Calculated properties

When WPt5 [P-62m] is calculated with PBEsol, the bulk modulus B<sub>0</sub> is 307 GPa.
When CaCuN [P42/mmc] is calculated with PBEsol, the bulk modulus B<sub>0</sub> is 104 GPa.
When BaSrWMoO8 [I-4] is calculated with PET-OMat-S (machine-learned potential), the bulk modulus B<sub>0</sub> is 58 GPa.
When TiMo<sub>2</sub>Ru<sub>3</sub> [P4/mmm] is calculated with PET-OMAD-S (machine-learned potential), the bulk modulus B<sub>0</sub> is 262 GPa.